Simulation summary

ZnCd3Se4 in P-43m
functional: r2SCAN meta-GGA
mixing enthalpy with respect to F-43m ZnSe and F-43m CdSe: 9.519 meV/atom